Simulation summary

We ran rev-vdW-DF2 on tin sesquiselenide (Sn2Se3) (P-3m1) and found that its crystal density is 5.98 g cm⁻³, its energy above the convex hull of competing phases is 0 meV/atom and its DOS at the Fermi level is 0.40 per eV per atom. We ran r2SCAN meta-GGA on the (111) face of NbSi (Cmcm) and found that its E_vac − EF is 4.45 eV. We ran MPB, on r2SCAN with the gap of G₀W₀@r2SCAN on AgInTeS (I212121) (gap: G0W0, wavelength: 1310, height: 262) and found that its minimum pitch between two waveguides at 1310 nm is 1156 nm. We ran phonons alone in PBEsol, with the spins held in order, at 300 K on Mn2Co5SiB2 (P4/mbm) and found that its electronic mean free path ℓ (300 K, phonon scattering only) is 4.1 nm and its phonon-limited electrical resistivity at room temperature is 65.22 μΩ cm. When Sc3SbSe2 (C2/c) (wavelength: 633, thickness: 10) is calculated with DFT (PBEsol), the b* is 2, the C* (CIE L*C*h) is 2, the solar absorption efficiency of a flat surface is 53 %, the luminous transmittance in daylight (10 nm film) is 39 %, the bandwidth of hyperbolic dispersion is 0.00 eV and the 633 nm reflectivity contrast between light polarizations is 1 points. We ran r2SCAN meta-GGA on MnFe2Co3 (P4/mmm) and found that its crystal density is 8.27 g cm⁻³, its energy above the convex hull of competing phases is 2 meV/atom, its E_coh is 4.67 eV/atom and its DOS at the Fermi level is 0.14 per eV per atom. When La3Ga3Al (Imm2) is calculated with r2SCAN+rVV10, the shear modulus G is 31 GPa and the tensile modulus is 78 GPa. We ran HSE06 hybrid DFT on osmium sesquisilicide (Os2Si3) (Pbcn) and found that its computed lowest direct bandgap is 1.43 eV. In the lab, it shows a band gap of 2.3 eV (orthorhombic). We ran GW (G₀W₀@r2SCAN) on B4 magnesium sulfide and found that its computed electronic band gap is 5.56 eV. We ran Boltzmann equation in r2SCAN on LiSm2FeO6 (P21/c) and found that its ratio of coherence conductivity κc to total lattice thermal conductivity κL at room temperature (BTE with the r2SCAN functional) is 8.50 % and its mean relative spectral width of the phonon modes at room temperature from Boltzmann transport theory at the r²SCAN level is 2.93 %. We ran r2SCAN+rVV10 on MgZrN2 (I41/amd) and found that its magnetic moment is 0.00 Bohr magnetons per atom. When Ni2Mn3O8 (C2/m) is calculated with r2SCAN+U+rVV10, the largest atomic magnetic moment is 2.58 Bohr magnetons, the saturation magnetization is 0.46 T and the energetic preference for ferromagnetism over the lowest-lying alternative ordering is -56 meV per magnetic atom.